Simulation summary

ordered Hg$_{0.4}$Zn$_{0.6}$Se$_{0.6}$S$_{0.2}$Te$_{0.2}$ (space group Pm, monoclinic) was studied in r2SCAN, where its energy of mixing from Hg2Zn3Se4Te and Hg2Zn3S4Te in the R3m structure equals 1.815 meV/atom.

ordered Hg$_{0.4}$Zn$_{0.6}$Se$_{0.2}$S$_{0.6}$Te$_{0.2}$ (space group Pm, monoclinic) was studied in OFR2 (remark: doubtful: it includes the strain energy of another functional's geometry), where its energy of mixing from Hg2Zn3Se4Te and Hg2Zn3S4Te in the R3m structure equals -1.819 meV/atom.